Simulation summary

According to DFT (PBEsol), BaCO3 [P63/mmc] has an energy of formation of -2.26 eV/atom. In experiments on BaCO3 (witherite, Pnma), the formation enthalpy is -1218.8 kJ/mol, or -2.5264 eV/atom (298.15 K).

According to MACE-MPA-0 (machine-learned potential), LiSbTe2 [No. 5] has an energy of formation of -0.44 eV/atom.